When Hf4AsN4Te in Pmmm is calculated with r2SCAN, the formation energy is -1.57 eV/atom. When MnTiN2 in R-3m is calculated with r2SCAN, the formation energy is -1.24 eV/atom.